Q: What does MACE-MPA-0 (machine-learned potential) give for Li2TaSbO6 (R3)?
A: The K_0 is 123 GPa.